First-principles data

one Au atom on free-standing monolayer 1H-MoTe2 with two Te vacancies, one in each face and as close as they can be
functional: rev-vdW-DF2 on r²SCAN+rVV10 geometries
remark: the same calculation in r2SCAN+rVV10 missed its lab check
adsorption energy at the most stable site, relative to the isolated atom (positive = bound): 2.80 eV
penetration transition-state energy vs. free atom: -2.08 eV
lowest-energy-site energy with respect to an adatom on the pristine monolayer: -1.53 eV
transition-state energy for passing through the sheet, relative to an adatom on the pristine sheet: -0.81 eV

decomposition CH₃NH* → CH₂NH* + H* over Si-terminated PtSi(011), indexed with b < a < c
functional: r²SCAN+rVV10//rev-vdW-DF2
remark: not checked against measurements
reaction energy E_rxn, non-interacting separate adsorbates: -0.07 eV

amorphous InGaZnO4 of low density (4.75 g/cm³), O atom (bonded to 1 In, 1 Ga and 1 Zn; 3.74 Å from the defect) at interstitial H (charge +1; as a hydroxyl; nearest metals Ga at 2.4 Å, In at 2.7 Å, Zn at 2.9 Å, In at 2.9 Å and Zn at 3.2 Å)
functional: DFT-r2SCAN
remark: such values missed their lab check; a learned potential made the glass
oxygen-17 quadrupolar coupling C_Q: 5.13 MHz
electric field gradient asymmetry parameter: 0.84

gas-phase reaction RuH2(PF3)4 → Ru(PF3)4 + H2
functional: CCSD(T)//PBE0-D3(BJ)
remark: not checked against measurements
298 K reaction enthalpy: 162.9 kJ/mol